Computed values

Calculations on tetragonal BaPt4Si4 [I4/m] with optB88-vdW yield an electronic density of states near the Fermi level (within about 0.2 eV) of 0.272 states/eV per atom.